Computed values

monoclinic Sr32Mg16AlP31 (Cm, no. 8) by LAK -> volume 27 Å³/atom